DFT results

Calculations on an O atom (bonded to 2 In and 2 Zn; 3.93 Å from the defect) at interstitial H (charge -1; as a hydroxyl; nearest metals Ga at 2.4 Å, In at 2.5 Å, In at 2.8 Å, In at 3.2 Å and Zn at 3.3 Å) in a-InGaZnO4 (cooling rate 3 K/ps) with HSE06 on r2SCAN geometries (remark: such values missed their lab check; a learned potential made the glass; it may ionize in a larger cell; metals trap two of the electrons, and in HSE06 such forms are almost never as stable as charge +1; includes a lasting rearrangement of the glass) yield a ¹⁷O quadrupole coupling constant (C_Q) of 2.07 MHz.
With r2SCAN-D4//ωB97X-D3(BJ), we obtain for the gas-phase dissociation InH2(OMe) → InH(OMe) + H (remark: not checked against measurements) a BDE(0 K) of 2.80 eV.
Calculations on the reaction 1/2 S2(g) → S(surface) on initially bare Cu(111), after adsorbing 1.5 S per nm² (0.66 nm² cell) with rev-vdW-DF2//r2SCAN+rVV10 (remark: r2SCAN+rVV10 missed its lab check) yield a mean energy of reaction for building up this coverage from zero of -1.98 eV.
With PBEsol at r2SCAN's lattice, we obtain for a vacancy of O next to interstitial H in monoclinic ZrO2 (P21/c) (charge 0, at a 3-fold site of O, C1 symmetry, local vibrational mode: the 2nd highest of 2) (remark: the H fills the vacancy) a ν_harm of 1076 cm^-1.
Calculations on the gas-phase ion-pair dissociation e⁻ + AuCl(PF3) → Au(PF3)⁺ + Cl⁻ + e⁻ with PBE0-D3(BJ)//ωB97X-D3(BJ) (remark: not checked against measurements) yield a reaction threshold energy from thermochemistry at 0 K of 8.22 eV.
Calculations on a 4-layer stack of BN in Ab Ba Ab Ba stacking (registry given bottom first, anions in caps) with r2SCAN+rVV10 (remark: not checked against measurements) yield a VBM energy at 0.93 of the way from Γ to K, with the vacuum level above the slab set to zero of -6.081 eV, a fraction of the VBM state localized on layer 1 from the bottom of 18 %, a fraction of the VBM state localized on layer 2 from the bottom of 32 %, a fraction of the VBM state localized on layer 3 from the bottom of 32 %, a fraction of the VBM state localized on layer 4 from the bottom of 18 % and an E_C(M) − E_vac,top of -1.194 eV.
With ωB97M-V//ωB97X-D3(BJ), we obtain for the gas-phase dissociation CF3OCHF2⁻ (in loosely held pieces) → CF3OCHF⁻ (rearranged) + F (parent molecule: difluoromethyl trifluoromethyl ether) (remark: not checked against measurements) a ΔE_diss(0 K) of 2.44 eV.
With PBEsol ΔSCF on r2SCAN+rVV10 geometries, we obtain for a surface Ti atom (bonded to H and 8 Si; 0.1 Å below the adsorbate-free surface's top heavy atom) beside intact adsorbed acetone on clean C54-TiSi2(001) (at a coverage of 0.64/nm²) (remark: its lab check passed, but had no case like this; the thin slab distorts; the surface is metastable, as it has a lower form) a Ti 2p3/2 CLS relative to the substrate component of 0.33 eV.